Computed values

1. ZrMoSi (Pnma, No. 62): DFT-r2SCAN largest Zr–ligand distance in the first coordination shell 3.089 Å
2. HfZr$_{2}$O (C2, No. 5), at 12 GPa: DFT-r2SCAN largest Zr–ligand distance in the first coordination shell 2.240 Å, (V − V$_{0}$)/V$_{0}$ -6.829 %
3. Hf$_{3}$ZrO$_{8}$ (Amm2, No. 38): DFT-r2SCAN largest Zr–ligand distance in the first coordination shell 2.071 Å
4. ZrTiTe$_{4}$ (P2/m, No. 10), -2.4% biaxial strain in the (100) plane: r2SCAN+D3(BJ) largest Zr–ligand distance in the first coordination shell 2.865 Å, (100) out-of-plane strain 1.738 %
5. ZrTi2MoZn2 (Cmmm): DFT-r2SCAN largest Zr–ligand distance in the first coordination shell 3.297 Å
6. Zr$_{2}$TiWN$_{4}$ (C2/m, No. 12), -0.5% biaxial strain in the (100) plane: DFT-r2SCAN largest Zr–ligand distance in the first coordination shell 2.273 Å, (100) out-of-plane strain 0.462 %